[rev-vdW-DF2] reaction Ru(EtCp)(dmpd)* + H* → Ru(dmpd)* + EtCpH* on Ru(0001) precovered with 5.0 H per nm², 1.59 nm² cell, EtCpH: 1-ethylcyclopentadiene, dmpd: 2,4-dimethylpentadienyl (remark: this method missed its lab check on clean surfaces' barriers; the search may have missed a lower arrangement of the layer; the path may rise further; only an estimate, as no saddle converged): reaction barrier referenced to the separately adsorbed reactants = 1.14 eV
[rev-vdW-DF2] reaction MoCp2* + H* → Mo(Cp)* + CpH* on Mo(110) (remark: this method missed its lab check; the saddle is only one stage's, and another may be higher; DFT didn't follow the whole path): reaction barrier referenced to the separately adsorbed reactants = 1.66 eV
[r2SCAN+rVV10//rev-vdW-DF2] Pt(CH₃)* + H* → Pt* + CH₄* on the Si-terminated PtSi(011) surface (lattice parameters b < a < c) (remark: the same calculation in rev-vdW-DF2 missed its lab check; the saddle is only one stage's, and another may be higher; DFT didn't follow the whole path): reaction barrier referenced to the separately adsorbed reactants = 0.94 eV
[optB88-vdW//rev-vdW-DF2] conversion of adsorbed C₂H₅ and adsorbed oxygen into adsorbed C₂H₄ and adsorbed OH on Rh(211) (remark: the same calculation in rev-vdW-DF2 missed its lab check): reaction barrier referenced to the separately adsorbed reactants = 1.23 eV
[RPBE//rev-vdW-DF2] Langmuir–Hinshelwood step cyclo[C(CHCH₃)CHCHCHCH](a) + O(a) → cyclo[C(CHCH₂)CHCHCHCH](a) + OH(a) over Ir(211): reaction barrier referenced to the separately adsorbed reactants = 1.26 eV
[rev-vdW-DF2] the reaction CH3CH(CH3)NC(CH3)N* + O* → CH3C(CH3)NC(CH3)N* + OH* on Cu(111) (remark: this method missed its lab check): reaction barrier referenced to the separately adsorbed reactants = 0.92 eV
[RPBE//rev-vdW-DF2] β-Mo₂N(001) surface reaction MoCl₅(ad) + H(ad) → MoCl₄(ad) + HCl(ad) (Mo/N termination) (remark: only an estimate, as no saddle converged; further bonds break past the saddle): reaction barrier referenced to the separately adsorbed reactants = 1.91 eV
[rev-vdW-DF2] reaction dmap* + H2O* → Hdmap* + OH* on Ni(111), Hdmap: 1-dimethylamino-2-propanol, dmap: 1-dimethylamino-2-propoxide (remark: this method missed its lab check): reaction barrier referenced to the separately adsorbed reactants = 0.47 eV